DFT results

Within ωB97M-V/SMD//B3LYP-D4, H3O⁺-assisted Si–O bond scission by HF in the titanium silicate cluster Si(OH)3-OTi(OH)3 in water (associative reaction path, 1 M etchant as a preformed complex, 3 added explicit waters) (remark: this method missed its lab check; includes the metal's uptake of water; the metal may hold too few waters; forms with a further bridge, which can be much lower, were left out) is found to have an electronic energy of the third intermediate relative to the separated reactants (adduct) of -57.4 kJ/mol, an electronic energy of the fourth transition state relative to the separated reactants (Si-O breaks and H transfer) of -31.3 kJ/mol and an electronic energy of the product complex relative to the separated reactants of -69.2 kJ/mol.
aqueous Si-O scission with NH3 as the etching species (Si(OSiH3)3-OH cluster for SiO2) (associative attack at 1 molar etchant, with 3 more water molecules included explicitly) was studied in ωB97M-V/SMD//B3LYP-D4 (remark: this method missed its lab check), where its electronic energy of the third intermediate relative to the separated reactants (adduct) equals -15.6 kJ/mol and its electronic energy of the fourth transition state relative to the separated reactants (Si-O breaks) equals -7.2 kJ/mol.
Within ωB97M-V/SMD//B3LYP-D4, the aqueous-phase attack of the H2F3⁻ ion that cleaves the Si–N bond of SiF3-NHSiH3 (a cluster representing silicon nitride) (associative attack at 1 molar etchant, with 3 more water molecules included explicitly) (remark: this method missed its lab check) is found to have an electronic energy of the third intermediate relative to the separated reactants (adduct) of -146.9 kJ/mol, an electronic energy of the fourth transition state relative to the separated reactants (H transfer) of -117.0 kJ/mol, an electronic energy of the fourth intermediate relative to the separated reactants (adduct) of -131.0 kJ/mol, an electronic energy of the fifth transition state relative to the separated reactants (Si-N breaks) of -92.1 kJ/mol and an electronic energy of the product complex relative to the separated reactants of -131.0 kJ/mol.
the aqueous cleavage of the Si-N bond of Si(NH2)3-NHSiH3 (a cluster model of silicon nitride) by HF with H3O⁺ (3 further explicit waters, etchant at 1 mol/L, its parts already together, associative path) was studied in ωB97M-V/SMD//B3LYP-D4 (remark: this method missed its lab check), where its electronic energy of the third intermediate relative to the separated reactants (adduct) equals -253.0 kJ/mol, its electronic energy of the fourth transition state relative to the separated reactants (H transfer) equals -205.9 kJ/mol, its electronic energy of the fourth intermediate relative to the separated reactants (adduct) equals -206.8 kJ/mol, its electronic energy of the fifth transition state relative to the separated reactants (H transfer) equals -194.7 kJ/mol, its electronic energy of the fifth intermediate relative to the separated reactants (adduct) equals -221.7 kJ/mol and its electronic energy of the sixth transition state relative to the separated reactants (Si-N breaks) equals -193.6 kJ/mol.
Within ωB97M-V/SMD//B3LYP-D4, the aqueous cleavage of the Si-O bond of SiF3-OGe(OH)3 (a cluster model of SiGe's oxide) by H3PO4 (3 further explicit waters, etchant at 1 mol/L, associative path) (remark: this method missed its lab check) is found to have an electronic energy of the third intermediate relative to the separated reactants (adduct) of -71.2 kJ/mol, an electronic energy of the fourth transition state relative to the separated reactants (H transfer) of -51.0 kJ/mol, an electronic energy of the fourth intermediate relative to the separated reactants (adduct) of -54.9 kJ/mol, an electronic energy of the fifth transition state relative to the separated reactants (Si-O breaks) of -40.6 kJ/mol and an electronic energy of the product complex relative to the separated reactants of -59.2 kJ/mol.
the aqueous cleavage of the Si-N bond of Si(NHSiH3)2(OH)-NHSiH3 (a cluster model of silicon nitride) by water (helped by H2SO4) (3 further explicit waters, etchant at 1 mol/L, its parts already together, associative path) was studied in ωB97M-V/SMD//B3LYP-D4 (remark: this method missed its lab check), where its electronic energy of the third intermediate relative to the separated reactants (adduct) equals -82.4 kJ/mol, its electronic energy of the fourth transition state relative to the separated reactants (Si-N breaks) equals -63.2 kJ/mol and its electronic energy of the product complex relative to the separated reactants equals -106.8 kJ/mol.
Within ωB97M-V/SMD//B3LYP-D4, the wet-etch reaction in which aqueous HF2⁻ cleaves the Si-O bond of SiF3-OPO(OH)2 (a molecular model of phosphosilicate glass) (associative attack at 1 molar etchant, with 3 more water molecules included explicitly) (remark: this method missed its lab check) is found to have an electronic energy of the third intermediate relative to the separated reactants (adduct) of -163.1 kJ/mol, an electronic energy of the fourth transition state relative to the separated reactants (Si-O breaks and H transfer) of -123.8 kJ/mol, an electronic energy of the fourth intermediate relative to the separated reactants (adduct) of -147.4 kJ/mol, an electronic energy of the fifth transition state relative to the separated reactants (Si-F forms and H transfer) of -132.0 kJ/mol, an electronic energy of the fifth intermediate relative to the separated reactants (adduct) of -194.8 kJ/mol and an electronic energy of the sixth transition state relative to the separated reactants (Si-O breaks) of -153.8 kJ/mol.
Within ωB97M-V/SMD//B3LYP-D4, the aqueous cleavage of the Si-N bond of Si(NH2)2F-NHSiH3 (a cluster model of silicon nitride) by H2SO4 (3 further explicit waters, etchant at 1 mol/L, its parts already together, associative path) (remark: this method missed its lab check) is found to have an electronic energy of the third intermediate relative to the separated reactants (adduct) of -165.4 kJ/mol, an electronic energy of the fourth transition state relative to the separated reactants (Si-O forms) of -144.9 kJ/mol, an electronic energy of the fourth intermediate relative to the separated reactants (adduct) of -151.1 kJ/mol, an electronic energy of the fifth transition state relative to the separated reactants (H transfer) of -150.9 kJ/mol, an electronic energy of the fifth intermediate relative to the separated reactants (adduct) of -171.3 kJ/mol and an electronic energy of the sixth transition state relative to the separated reactants (3 H transfers) of -144.0 kJ/mol.
Within ωB97M-V/SMD//B3LYP-D4, the aqueous cleavage of the Ta-O bond of TaO(OH)2-OTaO(OH)2 (a cluster model of Ta2O5) by HF2⁻ with NH4⁺ (3 further explicit waters, etchant at 1 mol/L, its parts already together, a path on which the metal first binds the new group) (remark: this method missed its lab check; includes the metal's uptake of water; the metal may hold too few waters; forms with a further bridge, which can be much lower, were left out) is found to have an electronic energy of the third intermediate relative to the separated reactants (with the bond whole and a new group other than water on the metal) of -216.7 kJ/mol and an electronic energy of the product complex relative to the separated reactants of -173.3 kJ/mol.
Within ωB97M-V/SMD//B3LYP-D4, Si-O bond breaking by H2O in the water-solvated Si(OH)F2-OSi(OH)3 cluster model of SiO2 (model with 3 extra explicit waters, reacting associatively in pure water) (remark: this method missed its lab check) is found to have an electronic energy of the third intermediate relative to the separated reactants (adduct) of -34.5 kJ/mol, an electronic energy of the fourth transition state relative to the separated reactants (Si-O breaks) of -27.3 kJ/mol and an electronic energy of the product complex relative to the separated reactants of -40.2 kJ/mol.
Within ωB97M-V/SMD//B3LYP-D4, F⁻-mediated splitting of Ge(OH)F2-OGe(OH)3 (GeO2 model cluster) at its Ge–O bond under aqueous conditions (associative attack at 1 molar etchant, with 3 more water molecules included explicitly) (remark: this method missed its lab check) is found to have an electronic energy of the third intermediate relative to the separated reactants (adduct) of -121.3 kJ/mol, an electronic energy of the fourth transition state relative to the separated reactants (Ge-O breaks) of -115.7 kJ/mol and an electronic energy of the product complex relative to the separated reactants of -128.5 kJ/mol.
the attack by the O atom of aqueous NH2OH on SiO2 (modeled by the Si(OSiH3)F2-OSiH3 cluster) with rupture of the Si–O bond (associative attack at 1 molar etchant, with 3 more water molecules included explicitly) was studied in ωB97M-V/SMD//B3LYP-D4 (remark: this method missed its lab check), where its electronic energy of the third intermediate relative to the separated reactants (adduct) equals -39.9 kJ/mol, its electronic energy of the fourth intermediate relative to the separated reactants (adduct) equals -39.7 kJ/mol, its electronic energy of the fourth transition state relative to the separated reactants (Si-O breaks) equals -34.1 kJ/mol and its electronic energy of the product complex relative to the separated reactants equals -55.5 kJ/mol.
the breaking of the Hf-O bond by HF(aq) in hafnium silicate modeled as the cluster HfF3-OSi(OH)3 (3 additional explicit water molecules, 1 M etchant, pathway in which the metal first binds the incoming group) was studied in ωB97M-V/SMD//B3LYP-D4 (remark: this method missed its lab check; includes the metal's uptake of water; the metal may hold too few waters; forms with a further bridge, which can be much lower, were left out), where its electronic energy of the third intermediate relative to the separated reactants (with the bond whole and a new group other than water on the metal) equals -157.5 kJ/mol, its electronic energy of the fourth transition state relative to the separated reactants (Hf-O breaks) equals -144.0 kJ/mol and its electronic energy of the product complex relative to the separated reactants equals -163.3 kJ/mol.
Within ωB97M-V/SMD//B3LYP-D4, the Si-N cleavage reaction in the SiN_x wet etch by aqueous HF (model cluster Si(NH2)(OH)2-NHSiH3) (associative attack at 1 molar etchant, with 3 more water molecules included explicitly) (remark: this method missed its lab check) is found to have an electronic energy of the third intermediate relative to the separated reactants (adduct) of -79.4 kJ/mol, an electronic energy of the fourth transition state relative to the separated reactants (Si-N breaks) of -69.4 kJ/mol and an electronic energy of the product complex relative to the separated reactants of -145.2 kJ/mol.
Within ωB97M-V/SMD//B3LYP-D4, the aqueous cleavage of the Si-N bond of SiF3-NH2 (a cluster model of silicon nitride) by OH⁻ (3 further explicit waters, etchant at 1 mol/L, associative path) (remark: this method missed its lab check) is found to have an electronic energy of the third intermediate relative to the separated reactants (adduct) of -122.6 kJ/mol, an electronic energy of the fourth transition state relative to the separated reactants (H transfer) of -118.1 kJ/mol, an electronic energy of the fourth intermediate relative to the separated reactants (adduct) of -136.4 kJ/mol, an electronic energy of the fifth transition state relative to the separated reactants (Si-N breaks) of -121.3 kJ/mol and an electronic energy of the product complex relative to the separated reactants of -184.2 kJ/mol.
Within ωB97M-V/SMD//B3LYP-D4, aqueous Si-N scission with HF2⁻ as the etching species (Si(CH3)(NH2)2-NHSiH3 cluster for SiCN) (associative attack at 1 molar etchant, with 3 more water molecules included explicitly) (remark: this method missed its lab check) is found to have an electronic energy of the third intermediate relative to the separated reactants (adduct) of -62.1 kJ/mol, an electronic energy of the fourth transition state relative to the separated reactants (Si-N breaks) of -54.3 kJ/mol and an electronic energy of the product complex relative to the separated reactants of -75.2 kJ/mol.
Within ωB97M-V/SMD//B3LYP-D4, SiGe oxide etching by HF2⁻(aq) (cluster Ge(OH)2F-OSiH3, Ge-O bond broken) (associative attack at 1 molar etchant, with 3 more water molecules included explicitly) (remark: this method missed its lab check) is found to have an electronic energy of the third intermediate relative to the separated reactants (adduct) of -94.0 kJ/mol, an electronic energy of the fourth transition state relative to the separated reactants (Ge-O breaks) of -79.3 kJ/mol and an electronic energy of the product complex relative to the separated reactants of -95.1 kJ/mol.
the cleavage by aqueous HF2⁻ of the Si–N bond in the hydrogen-rich nitride or polysilazane cluster model SiH(NH2)2-NHSiH3 (associative attack at 1 molar etchant, with 3 more water molecules included explicitly) was studied in ωB97M-V/SMD//B3LYP-D4 (remark: this method missed its lab check), where its electronic energy of the third intermediate relative to the separated reactants (adduct) equals -64.4 kJ/mol, its electronic energy of the fourth transition state relative to the separated reactants (Si-N breaks) equals -48.8 kJ/mol and its electronic energy of the product complex relative to the separated reactants equals -126.1 kJ/mol.
Within ωB97M-V/SMD//B3LYP-D4, aqueous Ge-O scission with HF as the etching species (Ge(OH)F2-OGe(OH)3 cluster for GeO2) (associative attack at 1 molar etchant, with 3 more water molecules included explicitly) (remark: this method missed its lab check) is found to have an electronic energy of the third intermediate relative to the separated reactants (adduct) of -88.5 kJ/mol, an electronic energy of the fourth transition state relative to the separated reactants (H transfer) of -76.4 kJ/mol, an electronic energy of the fourth intermediate relative to the separated reactants (adduct) of -77.0 kJ/mol, an electronic energy of the fifth transition state relative to the separated reactants (Ge-O breaks) of -66.7 kJ/mol and an electronic energy of the product complex relative to the separated reactants of -89.0 kJ/mol.